Computed values

amorphous InGaZnO<sub>4</sub> quenched at 270 K/ps, O atom (neighbours Zn at 1.91 Å (which has 4 O), In at 2.10 Å (5 O), Zn at 2.14 Å (5 O), In at 2.31 Å (5 O)), undefected host, quenched structure no. 7, broadening width 1 eV, energies corrected to reproduce the experimental peak in ZnO; LAK with a full core hole on r²SCAN geometries (remark: such values missed their lab check; a learned potential made the glass); rising-edge energy at 0.25 Mb in the O K-edge absorption spectrum: 531.21 eV; centre of gravity of the oxygen K-edge X-ray absorption spectrum over 528–548 eV: 538.42 eV; oxygen K-edge absorption peak energy (1st of 2 peaks): 535.0 eV; E<sub>peak</sub> (O K-edge XAS, 2nd of 2 peaks): 538.3 eV
non-crystalline Ga-Zn oxide of metal composition Ga:Zn = 5:1, O atom (of a hydroxyl; neighbours Ga at 1.91 Å (which has 4 O), Ga at 1.94 Å (5 O); H at 0.970 Å; 0.97 Å from the defect) at interstitial H (charge +1; as a hydroxyl; nearest metals Ga at 2.4 Å, Ga at 2.5 Å, Ga at 2.9 Å, Ga at 3.0 Å and Ga at 3.0 Å), broadening = 1 eV, energy calibrated to expt. ZnO peak; r²SCAN with half a core hole (remark: such values missed their lab check; a learned potential made the glass); rising-edge energy at 0.25 Mb in the O K-edge absorption spectrum: 534.40 eV; centre of gravity of the oxygen K-edge X-ray absorption spectrum over 528–548 eV: 540.64 eV; oxygen K-edge absorption peak energy (1st of 2 peaks): 537.3 eV; E<sub>peak</sub> (O K-edge XAS, 2nd of 2 peaks): 544.2 eV